Within transition-state theory on optB88-vdW//r2SCAN+rVV10, the reaction [C6H5O]* + MoCl5 → Cl* + [C6H5O]MoCl4 at a full inhibitor layer of phenol (bound by phenol + OH* → C6H5O* + H2O; 4.1 per nm²), less one molecule per cell, on amorphous SiO2 with 4.1 OH per 100 Å² of surface (1.45 nm² cell, gas at 10 Pa) (remark: not checked against measurements; an unconfirmed saddle; one patch of a glass that a learned potential made; the slab has a lower form; with estimated vibrations) is found to have a log10 of the net rate per site in s⁻¹ at 250 °C, ignoring competing reactions of -8.4, a log10 of the net rate per site in s⁻¹ at 400 °C, ignoring competing reactions of -6.8 and a log10 of the net rate per site in s⁻¹ at 550 °C, ignoring competing reactions of -5.8.
Within transition-state theory on optB88-vdW//r2SCAN+rVV10, the reaction Mo(cht)(CO)3 → C10H7MoO3* + H* (by C-H scission; Mo(cht)(CO)3 = tricarbonyl(cycloheptatriene)molybdenum) at a full inhibitor layer of 3-hexyne (bound by hexyne → C6H9* + ½ H2; 3.4 per nm²), less one molecule per cell, on bare W(110) slab (1.48 nm² cell, gas at 10 Pa) (remark: not checked against measurements; from a constrained structure, not a true saddle; no path to this product was searched; other bonds change too; the top may be a constrained point on the way into the layer; with estimated vibrations) is found to have a log10 of the net rate per site in s⁻¹ at 150 °C, ignoring competing reactions of -10.7, a log10 of the net rate per site in s⁻¹ at 250 °C, ignoring competing reactions of -9.5 and a log10 of the net rate per site in s⁻¹ at 350 °C, ignoring competing reactions of -8.6.
The reaction Mo(NtBu)2(NMe2)2 → MoC12H30N4(H)* (in which the surface's Si-H bond parts, with what it took from the surface in brackets; Mo(NtBu)2(NMe2)2 = bis(tert-butylimido)bis(dimethylamido)molybdenum) on Si(100) (2×1) reconstructed surface with every dimer atom capped by one H (2.36 nm² cell, gas at 10 Pa) was studied in transition-state theory on rev-vdW-DF2//r2SCAN+rVV10 (remark: this method missed its lab check on sticking probabilities; from a constrained structure, not a true saddle; other bonds change too; the product can fall back, so it assumes a further step that takes 1 s; with estimated vibrations), where its log10 of the net rate per site in s⁻¹ at 150 °C, ignoring competing reactions equals -11.5, its log10 of the net rate per site in s⁻¹ at 250 °C, ignoring competing reactions equals -12.3, its log10 of the net rate per site in s⁻¹ at 350 °C, ignoring competing reactions equals -12.8 and its log10 of the net rate per site in s⁻¹ at 450 °C, ignoring competing reactions equals -13.1.
The reaction C11H19O2* + H2O → Hthd + OH* at a full inhibitor layer of 2,2,6,6-tetramethyl-3,5-heptanedione (enol) (bound by Hthd + OH* → C11H19O2* + H2O; 1.7 per nm²) on amorphous HfO2 with 6.7 OH per nm² (1.19 nm² cell, gas at 10 Pa) was studied in transition-state theory on optB88-vdW//r2SCAN+rVV10 (remark: r2SCAN+rVV10 missed its lab check on layers' densities and losses; crowded by its periodic images; one patch of a glass that a learned potential made), where its log10 of the net rate per site in s⁻¹ at 150 °C, ignoring competing reactions equals -9.8, its log10 of the net rate per site in s⁻¹ at 250 °C, ignoring competing reactions equals -7.3, its log10 of the net rate per site in s⁻¹ at 350 °C, ignoring competing reactions equals -6.0 and its log10 of the net rate per site in s⁻¹ at 450 °C, ignoring competing reactions equals -5.0.
Within transition-state theory on r2SCAN+rVV10, the reaction C5H13O2Si* + H2O → C5H14O3Si + H* at a full inhibitor layer of trimethoxy(propyl)silane (bound by Si(nPr)(OMe)3 + H* → SiC5H13O2* + CH4O; 2.0 per nm²) on amorphous WO3 with 4.1 OH per nm² (a model of tungsten's native oxide) (1.46 nm² cell, gas at 10 Pa) (remark: this method missed its lab check on layers' densities and losses; one patch of a glass that a learned potential made) is found to have a log10 of the net rate per site in s⁻¹ at 150 °C, ignoring competing reactions of -6.9, a log10 of the net rate per site in s⁻¹ at 250 °C, ignoring competing reactions of -5.6, a log10 of the net rate per site in s⁻¹ at 350 °C, ignoring competing reactions of -4.6 and a log10 of the net rate per site in s⁻¹ at 450 °C, ignoring competing reactions of -3.9.
The reaction Ru(tmm)(CO)3 → RuC7H6O3* (in which its C bonds to the surface's O; Ru(tmm)(CO)3 = tricarbonyl(trimethylenemethane)ruthenium) on bare a-Al2O3 (1.11 nm² cell, gas at 10 Pa) was studied in transition-state theory on optB88-vdW//r2SCAN+rVV10 (remark: r2SCAN+rVV10 missed its lab check on sticking probabilities; one patch of a glass that a learned potential made; the adsorbed molecule has a nearly broken bond; the product can fall back, so it assumes a further step that takes 1 s; with estimated vibrations), where its log10 of the net rate per site in s⁻¹ at 150 °C, ignoring competing reactions equals -4.6, its log10 of the net rate per site in s⁻¹ at 250 °C, ignoring competing reactions equals -5.0, its log10 of the net rate per site in s⁻¹ at 350 °C, ignoring competing reactions equals -6.5 and its log10 of the net rate per site in s⁻¹ at 450 °C, ignoring competing reactions equals -7.6.
Within transition-state theory on r2SCAN+rVV10, the reaction Ta(NtBu)(NMe2)3 → C10H26N4Ta* + H* (by C-H scission; Ta(NtBu)(NMe2)3 = (tert-butylimido)tris(dimethylamido)tantalum) on bare Cu(111) slab (1.48 nm² cell, gas at 10 Pa) (remark: this method missed its lab check on sticking probabilities; assumes that the H is carried off) is found to have a log10 of the net rate per site in s⁻¹ at 150 °C, ignoring competing reactions of 3.5, a log10 of the net rate per site in s⁻¹ at 250 °C, ignoring competing reactions of 4.1, a log10 of the net rate per site in s⁻¹ at 350 °C, ignoring competing reactions of 3.8 and a log10 of the net rate per site in s⁻¹ at 450 °C, ignoring competing reactions of 2.9.
The reaction MoO2Br* + H2 → (MoO2Br·H2)* (with its H-H bond parted) on O-MoO2Br*-bearing amorphous MoO3 surface (4.1 OH per nm², representing native MoOx) formed by O-H* + MoO2Br2 → O-MoO2Br* + HBr (1.46 nm² cell, gas at 10 Pa) was studied in transition-state theory on HSE06-D3(BJ)//r2SCAN+rVV10 (remark: not checked against measurements; a structure isn't fully relaxed; one patch of a glass that a learned potential made; the path was followed in a higher electronic state; the precursor's own reaction is doubtful; with estimated vibrations), where its log10 of the net rate per site in s⁻¹ at 150 °C, ignoring competing reactions equals -18.5, its log10 of the net rate per site in s⁻¹ at 250 °C, ignoring competing reactions equals -14.5, its log10 of the net rate per site in s⁻¹ at 350 °C, ignoring competing reactions equals -11.8 and its log10 of the net rate per site in s⁻¹ at 450 °C, ignoring competing reactions equals -9.8.
The reaction [C4H9S]* + GaCl3 → Cl* + [C4H9S]GaCl2 at a full inhibitor layer of butanethiol (bound by BuSH → C4H9S* + ½ H2; 5.6 per nm²) on clean TiN (100) facet (1.78 nm² cell, gas at 10 Pa) was studied in transition-state theory on rev-vdW-DF2//r2SCAN+rVV10 (remark: not checked against measurements; from a constrained structure, not a true saddle; in the adsorbed product the ligand only bridges to the surface; other bonds change too; the reference layer relaxed to a lower form; the top may be a constrained point on the way into the layer; with estimated vibrations), where its log10 of the net rate per site in s⁻¹ at 150 °C, ignoring competing reactions equals -15.8, its log10 of the net rate per site in s⁻¹ at 250 °C, ignoring competing reactions equals -12.9 and its log10 of the net rate per site in s⁻¹ at 350 °C, ignoring competing reactions equals -10.8.
Within transition-state theory on optB88-vdW//r2SCAN+rVV10, the reaction C6H6N* + H* → aniline at a full inhibitor layer of aniline (bound by aniline + OH* → C6H6N* + H2O; 4.9 per nm²) on wurtzite ZnO(0001) surface hydroxylated with 5.6 OH/nm² at bridging sites (1.44 nm² cell) (remark: r2SCAN+rVV10 missed its lab check on layers' densities and losses; the initial surface has a lower form; the loss may only thin the layer; the polar slab has an unscreened field) is found to have a log10 of the net rate per site in s⁻¹ at 150 °C, ignoring competing reactions of -5.7, a log10 of the net rate per site in s⁻¹ at 250 °C, ignoring competing reactions of -2.2, a log10 of the net rate per site in s⁻¹ at 350 °C, ignoring competing reactions of 0.3 and a log10 of the net rate per site in s⁻¹ at 450 °C, ignoring competing reactions of 2.0.
The reaction Hf(NMe2)4 → Hf(NMe2)3* + NMe2* (Hf(NMe2)4 = tetrakis(dimethylamido)hafnium) at a full inhibitor layer of aniline (bound by aniline → C6H6N* + H*; 2.7 per nm²), less one molecule per cell, on bare NiSi(010), in the setting Pnma, whose b is the shortest axis (1.13 nm² cell, gas at 10 Pa) was studied in transition-state theory on r2SCAN+rVV10 (remark: not checked against measurements; an unconfirmed saddle; the product can fall back, so it assumes a further step that takes 1 s; the slab has a lower form; with estimated vibrations), where its log10 of the net rate per site in s⁻¹ at 150 °C, ignoring competing reactions equals -5.4, its log10 of the net rate per site in s⁻¹ at 250 °C, ignoring competing reactions equals -8.3 and its log10 of the net rate per site in s⁻¹ at 350 °C, ignoring competing reactions equals -10.3.
Within transition-state theory on ωB97M-V//r2SCAN+rVV10, the reaction [C6H12BO2]* + Ru(tmm)(CO)3 → [C6H12BO2]Ru(tmm)(CO)2* + CO (Ru(tmm)(CO)3 = tricarbonyl(trimethylenemethane)ruthenium) at a full inhibitor layer of pinacolborane (bound by HBpin + H* → BC6H12O2* + H2; 1.7 per nm²) on NH2/NH-terminated amorphous Si3N4 (4.3 NH2/nm², 4.3 NH/nm²) (1.16 nm² cell, gas at 10 Pa) (remark: not checked against measurements; its edge-sharing tetrahedra may be unusually reactive; one patch of a glass that a learned potential made; the slab has a lower form; with estimated vibrations) is found to have a log10 of the net rate per site in s⁻¹ at 150 °C, ignoring competing reactions of -15.6, a log10 of the net rate per site in s⁻¹ at 250 °C, ignoring competing reactions of -12.6 and a log10 of the net rate per site in s⁻¹ at 350 °C, ignoring competing reactions of -10.6.
Within transition-state theory on HSE06-D3(BJ)//r2SCAN+rVV10, the reaction Si3H8 → Si2H5* + SiH3* on bare Si0.5Ge0.5(100) in the p(2×2) buckled-dimer reconstruction (1.22 nm² cell, gas at 10 Pa) (remark: r2SCAN+rVV10 missed its lab check on sticking probabilities; a lower path may exist; one random arrangement of the alloy; with estimated vibrations) is found to have a log10 of the net rate per site in s⁻¹ at 150 °C, ignoring competing reactions of 3.7, a log10 of the net rate per site in s⁻¹ at 250 °C, ignoring competing reactions of 2.9, a log10 of the net rate per site in s⁻¹ at 350 °C, ignoring competing reactions of 2.2 and a log10 of the net rate per site in s⁻¹ at 450 °C, ignoring competing reactions of 1.8.
The reaction O-H* + Ru(EtCp)2 → O-Ru(EtCp)* + EtCpH (Ru(EtCp)2 = bis(ethylcyclopentadienyl)ruthenium) at a full inhibitor layer of (dimethylamino)trimethylsilane (bound by SiMe3(NMe2) + H* → SiC3H9* + C2H7N; 2.3 per nm²) on hydroxylated rutile SnO2(110), with 4.7 terminal OH and 4.7 bridging OH per nm² (1.29 nm² cell, gas at 10 Pa) was studied in transition-state theory on HSE06-D3(BJ)//r2SCAN+rVV10 (remark: not checked against measurements; from a constrained structure, not a true saddle; its electronic state is in doubt; sensitive to the slab's thickness; the final products' energy is unknown; with estimated vibrations), where its log10 of the net rate per site in s⁻¹ at 150 °C, ignoring competing reactions equals -71.0, its log10 of the net rate per site in s⁻¹ at 250 °C, ignoring competing reactions equals -57.4 and its log10 of the net rate per site in s⁻¹ at 350 °C, ignoring competing reactions equals -48.2.
Within transition-state theory on rev-vdW-DF2//r2SCAN+rVV10, the reaction [C5H7O2]* + CoCp(CO)2 → [C5H7O2]Co(C5H5)(CO)* + CO (CoCp(CO)2 = dicarbonyl(cyclopentadienyl)cobalt) at a full inhibitor layer of acetylacetone (enol) (bound by Hacac → C5H7O2* + ½ H2; 2.7 per nm²) on bare Co(0001) slab (1.47 nm² cell, gas at 10 Pa) (remark: not checked against measurements; a higher saddle may lie on the way; no saddle was found; the products lie above the transition state; with estimated vibrations) is found to have a log10 of the net rate per site in s⁻¹ at 150 °C, ignoring competing reactions of -20.4, a log10 of the net rate per site in s⁻¹ at 250 °C, ignoring competing reactions of -16.7 and a log10 of the net rate per site in s⁻¹ at 350 °C, ignoring competing reactions of -14.2.
The reaction Hf(NMe2)4 → C8H23HfN4* + H* (by C-H scission, on the surface's metal atoms; Hf(NMe2)4 = tetrakis(dimethylamido)hafnium) at a full inhibitor layer of aniline (bound by aniline → C6H6N* + ½ H2; 4.0 per nm²), less one molecule per cell, on Ru(0001) with O adatoms occupying 25% of the hcp hollow sites in a (2×2) array (1.76 nm² cell, gas at 10 Pa) was studied in transition-state theory on r2SCAN+rVV10 (remark: not checked against measurements; assumes that the H is carried off; with estimated vibrations), where its log10 of the net rate per site in s⁻¹ at 150 °C, ignoring competing reactions equals -2.3, its log10 of the net rate per site in s⁻¹ at 250 °C, ignoring competing reactions equals -3.0 and its log10 of the net rate per site in s⁻¹ at 350 °C, ignoring competing reactions equals -3.4.
Within transition-state theory on optB88-vdW//r2SCAN+rVV10, the reaction Ru(EtCp)2 → C14H17Ru* + H* (by C-H scission, and then H2O leaves to the gas; Ru(EtCp)2 = bis(ethylcyclopentadienyl)ruthenium) at a full inhibitor layer of 3-hexyne (bound by hexyne + H* → C6H11*; 2.8 per nm²), less one molecule per cell, on model native oxide of Cu: Cu2O(100), bridging OH coverage 5.6 per nm² (1.43 nm² cell, gas at 10 Pa) (remark: not checked against measurements; with estimated vibrations) is found to have a log10 of the net rate per site in s⁻¹ at 150 °C, ignoring competing reactions of -4.1, a log10 of the net rate per site in s⁻¹ at 250 °C, ignoring competing reactions of -3.1 and a log10 of the net rate per site in s⁻¹ at 350 °C, ignoring competing reactions of -2.8.
The reaction SiMe2(NMe2)2 → C6H17N2Si* + H* (by C-H scission, with the H going to the surface's N; SiMe2(NMe2)2 = bis(dimethylamino)dimethylsilane) on clean c-TaN(100), distorted (1.54 nm² cell, gas at 10 Pa) was studied in transition-state theory on optB88-vdW//r2SCAN+rVV10 (remark: r2SCAN+rVV10 missed its lab check on sticking probabilities; a structure isn't fully relaxed; its electronic state is in doubt; the ideal slab's distortion is peculiar to this cell; the product can fall back, so it assumes a further step that takes 1 s; with estimated vibrations), where its log10 of the net rate per site in s⁻¹ at 150 °C, ignoring competing reactions equals -3.0, its log10 of the net rate per site in s⁻¹ at 250 °C, ignoring competing reactions equals -2.2, its log10 of the net rate per site in s⁻¹ at 350 °C, ignoring competing reactions equals -2.3 and its log10 of the net rate per site in s⁻¹ at 450 °C, ignoring competing reactions equals -4.2.
The reaction Ru(EtCp)2 → C14H17Ru* + H* (by C-H scission; Ru(EtCp)2 = bis(ethylcyclopentadienyl)ruthenium) on bare NiAl(110) (0.92 nm² cell, gas at 10 Pa) was studied in transition-state theory on r2SCAN+rVV10 (remark: this method missed its lab check on sticking probabilities; assumes that the H is carried off; crowded by its periodic images), where its log10 of the net rate per site in s⁻¹ at 150 °C, ignoring competing reactions equals 2.6, its log10 of the net rate per site in s⁻¹ at 250 °C, ignoring competing reactions equals 2.0, its log10 of the net rate per site in s⁻¹ at 350 °C, ignoring competing reactions equals 1.6 and its log10 of the net rate per site in s⁻¹ at 450 °C, ignoring competing reactions equals 1.4.
The reaction O-H* + Hf(NMe2)4 → O-Hf(NMe2)3* + HNMe2 (Hf(NMe2)4 = tetrakis(dimethylamido)hafnium) at a full inhibitor layer of butanethiol (bound by BuSH + OH* → C4H9S* + H2O; 3.8 per nm²), less one molecule per cell, on amorphous-like RuO2 layer on Ru(0001) with 3.8 surface OH per nm² (modelling Ru's native oxide) (1.57 nm² cell, gas at 10 Pa) was studied in transition-state theory on optB88-vdW//r2SCAN+rVV10 (remark: not checked against measurements; an unconfirmed saddle; its electronic state is in doubt; one patch of a glass that a learned potential made; the reference layer relaxed to a lower form; the separated products may be too high; with estimated vibrations), where its log10 of the net rate per site in s⁻¹ at 150 °C, ignoring competing reactions equals -5.9, its log10 of the net rate per site in s⁻¹ at 250 °C, ignoring competing reactions equals -5.1 and its log10 of the net rate per site in s⁻¹ at 350 °C, ignoring competing reactions equals -5.1.
Within transition-state theory on optB88-vdW//r2SCAN+rVV10, the reaction C8H20NSi* + H2 → SiMe2(nBu)(NMe2) + H* at a full inhibitor layer of butyl(dimethylamino)dimethylsilane (bound by SiMe2(nBu)(NMe2) → SiC8H20N* + ½ H2; 2.0 per nm²) on bare Mo(110) slab (1.54 nm² cell, gas at 10 Pa) (remark: r2SCAN+rVV10 missed its lab check on layers' densities and losses; a barrierless path may exist; a higher saddle may lie on the way; the loss may only thin the layer) is found to have a log10 of the net rate per site in s⁻¹ at 150 °C, ignoring competing reactions of -3.7, a log10 of the net rate per site in s⁻¹ at 250 °C, ignoring competing reactions of 0.0, a log10 of the net rate per site in s⁻¹ at 350 °C, ignoring competing reactions of 1.7 and a log10 of the net rate per site in s⁻¹ at 450 °C, ignoring competing reactions of 1.9.
The reaction Hf(NMe2)4 → C8H23HfN4* + H* (by C-H scission; Hf(NMe2)4 = tetrakis(dimethylamido)hafnium) at a full inhibitor layer of aniline (bound by aniline → C6H6N* + H*; 3.6 per nm²), less one molecule per cell, on CoSi2(111) (bare, Si-Co-Si termination) (1.10 nm² cell, gas at 10 Pa) was studied in transition-state theory on r2SCAN+rVV10 (remark: not checked against measurements; an unconfirmed saddle; assumes that the H is carried off; with estimated vibrations), where its log10 of the net rate per site in s⁻¹ at 150 °C, ignoring competing reactions equals -7.4, its log10 of the net rate per site in s⁻¹ at 250 °C, ignoring competing reactions equals -7.6 and its log10 of the net rate per site in s⁻¹ at 350 °C, ignoring competing reactions equals -7.8.